{"formula": "zinc-blende GaAs", "case": "(Si(As)–O(As)) defect complex, Cs-symmetric defect, net charge 0", "xc": "HSE06 at r²SCAN's lattice", "mean O–Ga distance over 3 neighbors of the defect O atom in a 64-site cell with one k-point [Å]": 2.020, "mean Si–Ga distance over 4 neighbors of the defect Si atom in a 64-site cell with one k-point [Å]": 2.373}